We ran r²SCAN+U+rVV10 on VTl<sub>2</sub>NaCl<sub>6</sub> (space group C2/m) and found that its largest spin moment within a sphere is 1.74 μB.

When V<sub>5</sub>NaSe<sub>8</sub> (space group Cm) is calculated with DFT (r2SCAN), the formation energy is -1.0 eV/atom.